Simulation summary

When Ni7Al(100) surface in I4/mmm, #139 (film thickness 7.0 Å) is calculated with r²SCAN, the work function Φ is 4.8 eV. We ran r²SCAN on the (10-10) surface of LaRh2 in P63/mmc (13.9 Å film) and found that its work function Φ is 2.7 eV. When ScAg8(110) surface in I4/mmm, #139 (film thickness 6.1 Å) is calculated with BLYP, the work function Φ is 3.8 eV. When the (110) surface of RhSn4 in Ccce (11.1 Å film) is calculated with HSE06, the work function Φ is 4.3 eV. When FeIrPt6(100) surface in I4/mmm, #139 (film thickness 7.7 Å) is calculated with r²SCAN, the work function Φ is 5.4 eV. We ran r²SCAN+SOC on SrMnIrP2(100) surface in I-4m2, #119 (film thickness 3.9 Å) and found that its work function Φ is 4.5 eV. When BaMgZn2Ga2(11-20) surface in P-3m1, #164 (film thickness 8.8 Å) is calculated with r²SCAN, the work function Φ is 3.4 eV. We ran GAM on a Br-on-Se substitution in a sheet of PtTa2S4Se2 (substitution level 1/10) and found that its work function Φ is 5.0 eV. When Mo5Ir4Ni(110) surface in P4/mmm, #123 (film thickness 7.7 Å) is calculated with PBEsol, the work function Φ is 4.7 eV. We ran LDA on SrPdP(11-20) surface in P-6m2, #187 (film thickness 8.2 Å) and found that its work function Φ is 3.7 eV. We ran HISS on Ir3Sn4(10-11) surface in R-3m, #166 (film thickness 10.7 Å) and found that its work function Φ is 4.5 eV. We ran PBEsol on ScZrZn3(001) surface in Cmcm, #63 (film thickness 8.5 Å) and found that its work function Φ is 4.1 eV. When a slab cut parallel to the (010) plane of VMo3 (roughly 9 Å in thickness, corresponding to a {110} face of the cubic parent) is calculated with r²SCAN, the work function Φ is 4.7 eV. We ran PBEsol on the (110) surface of Cr3CAs in Cmcm (11.2 Å film) (remark: not the ground state; doubtful) and found that its work function Φ is 4.1 eV. When a slab cut parallel to the (001) plane of HfNb6Mo2 (~9 Å thick, indexed on the ordered crystal's axes) is calculated with PBEsol, the work function Φ is 3.7 eV. When the (100) surface of SrAuGa2Sn in Imm2 (8.7 Å film) is calculated with PBEsol, the work function Φ is 3.9 eV.